Calculated properties

When a near-interface oxygen interstitial in SiO$_2$/4H-SiC(1-100) (5.5 Å into 4H-SiC from interface 2, bonded to 1 C + 1 Si at charge 0 and to 4 Si at charge -2) is calculated with TASK (remark: one site in one model; a metastable level in HSE06; its depth differs with its charge; the same calculation in HSE06 missed its lab check), the transition level above valence band of 4H-SiC (-1/-2) is 0.94 eV.